First-principles data

formula	symmetry	system	functional	refractive index n at 589 nm (below the direct band gap)	birefringence at 589 nm (if below the direct band gap)
Ra2MgCl6	Fm-3m	gap: HSE06, wavelength: 589, thickness: 500	r2SCAN+rVV10 with independent particles and HSE06's gap, at 589 nm	1.83	0.000
lithium hexafluoroniobate (LiNbF6)	Fm-3m, cubic	gap: own, wavelength: 589, thickness: 500	r2SCAN with independent particles and r2SCAN's gap, at 589 nm	1.56	0.000
F6 Ga1 Lu1	R-3, rhombohedral	gap: HSE06, wavelength: 589, thickness: 500	r2SCAN with independent particles and HSE06's gap, at 589 nm	1.43	0.001
Au1 Na3 Te2	R-3c, rhombohedral	gap: own, wavelength: 589, thickness: 500	r2SCAN+rVV10 with independent particles and r2SCAN+rVV10's gap, at 589 nm	2.71	0.924
TlAsF6	R-3	gap: HSE06, wavelength: 589, thickness: 500	r2SCAN with independent particles and HSE06's gap, at 589 nm	1.59	0.010
Br6 Li2 Ti1	P-31m, trigonal	gap: HSE06, wavelength: 589, thickness: 500	r2SCAN+rVV10 with independent particles and HSE06's gap, at 589 nm	2.40	0.014
KNa7Be4I16	Pm	gap: HSE06, wavelength: 589, thickness: 500	r2SCAN+rVV10 with independent particles and HSE06's gap, at 589 nm	1.90	0.012
LiScO2	I41/amd	gap: HSE06, wavelength: 589, thickness: 500	r2SCAN+rVV10 with independent particles and HSE06's gap, at 589 nm	1.94	0.009
brannerite-type cadmium metavanadate	C2/m, monoclinic	gap: HSE06, wavelength: 589, thickness: 500	r2SCAN with independent particles and HSE06's gap, at 589 nm	2.42	0.271
Ca1 Cd1 I1 P1	P63mc, hexagonal	gap: HSE06, wavelength: 589, thickness: 500	r2SCAN with independent particles and HSE06's gap, at 589 nm	2.80	0.258
Br2 N1 O2 Rb3	P1, triclinic	gap: HSE06, wavelength: 589, thickness: 500	r2SCAN+rVV10 with independent particles and HSE06's gap, at 589 nm	1.56	0.104
RbAuS	Cmcm	gap: HSE06, wavelength: 589, thickness: 500	r2SCAN+rVV10 with independent particles and HSE06's gap, at 589 nm	2.27	0.450